crystal	space group	theory	electronic DOS in a window of about ±0.4 eV centered on the Fermi energy [states/eV per atom]	largest on-site spin moment [Bohr magnetons]	largest orbital moment magnitude on any atom [Bohr magnetons]
Pd2FeCr2	#63	PBEsol+SOC	1.005	2.443	0.054